DFT results

With rev-vdW-DF2, we obtain for atomic N adsorbed on Al-terminated D023-ZrAl3(110) a shortest bond from adsorbate N to surface Al of 1.79 Å and a shortest bond from adsorbate N to surface Zr of 2.42 Å.
With r²SCAN+rVV10, we obtain for pyridine adsorbed on bare α-Al2O3(1-102) (molecular adsorption, coverage 0.82 nm⁻²) a shortest bond from adsorbate N to surface Al of 2.00 Å.
Calculations on iPr-amd adsorbed on Al-terminated Ni2Al3(10-11) (iPr-amd: N,N'-diisopropylacetamidinate) with rev-vdW-DF2 yield a shortest bond from adsorbate N to surface Al of 1.96 Å, a longest C-C bond length within the adsorbate of 1.53 Å and a longest C-N bond length within the adsorbate of 1.49 Å.